{"compound": "TbCoSi3 (terbium cobalt silicide)", "space_group": "I4mm", "method": "DFT (r2SCAN)", "formation energy [eV/atom]": -0.64}
{"compound": "cubic BAs", "method": "DFT (r2SCAN)", "formation energy [eV/atom]": -0.10}
{"compound": "Li2MgSiTe4", "space_group": "I-4", "method": "r²SCAN+rVV10", "formation energy [eV/atom]": -0.73}
{"compound": "HfTiGe2SbTe", "space_group": "P4/nmm", "method": "r²SCAN+rVV10, for its lowest face", "surface energy [J/m²]": 0.36, "work function [eV]": 5.04}
{"compound": "LiAsTeO6", "space_group": "P321", "method": "r²SCAN+rVV10", "shear modulus [GPa]": 83, "Young's modulus [GPa]": 207}
{"compound": "LiCaLaWO6", "space_group": "P21", "method": "DFT (r2SCAN)", "net magnetic moment [μB/atom]": 0.00}
{"compound": "CsRbSiTe3", "space_group": "P21/c", "method": "r²SCAN+rVV10", "computed band gap [eV]": 1.21}
{"compound": "MgZnBe2Te4 (magnesium zinc beryllium telluride)", "space_group": "P21", "method": "hybrid DFT (HSE06)", "computed least direct gap [eV]": 2.79}
{"compound": "ScCoGe (scandium cobalt germanide)", "space_group": "Pnma", "system": "(1 0 1) face", "method": "RPBE", "adsorption energy of C by RPBE [eV]": 2.00}
{"compound": "La12AgTa3O28 (lanthanum silver tantalum oxide)", "space_group": "P2/m", "method": "r²SCANh", "computed band gap [eV]": 1.32}
{"compound": "Ca12RhCu11As12 (calcium rhodium copper arsenide)", "space_group": "P-62m", "system": "(0001) face", "method": "DFT (r2SCAN)", "surface energy [J/m2]": 1.15}
{"compound": "Rb2S2 (rubidium sulfide)", "space_group": "P-62m", "method": "r²SCAN+rVV10", "shear modulus [GPa]": 8, "Young's modulus [GPa]": 22}
{"compound": "Mg2ThS4 (magnesium thorium sulfide)", "space_group": "Pnma", "method": "DFT (r2SCAN)", "shear modulus [GPa]": 40, "Young's modulus [GPa]": 102}
{"compound": "Au5Al6O12 (gold aluminum oxide)", "space_group": "P2/m", "method": "DFT (r2SCAN)", "bulk modulus [GPa]": 174}
{"compound": "SrAcAlTiO6", "space_group": "P42/mmc", "system": "(0 0 1) face", "method": "DFT (r2SCAN)", "surface energy [J/m2]": 1.51}
{"compound": "KPb2Cl5 (potassium lead chloride)", "space_group": "P21/c", "method": "DFT (r2SCAN)", "formation energy [eV/atom]": -1.63}